Simulation summary

Hf2Si2O5N2 glass, reaction Hf-N + HF → Hf-F + H-N of one molecule with one Hf-N bond, at one 2.12 Å bond picked for a low product, with the attacked Hf bonded to 3 N and 3 O, and the leaving N to 2 Si and 1 Hf at angles of 121° and 123° to the bond, in the product | r²SCAN+rVV10 (remark: a learned potential made the glass; other bonds change too; the molecule splits at another bond first; the attacked bond doesn't fully break) | distance between the attacked Hf and the leaving N 2.34 Å | separation between the Hf under attack and the incoming molecule's F 2.26 Å | distance between the F of the molecule and the transferred H 3.24 Å | interatomic distance between the departing N and the migrating H 1.04 Å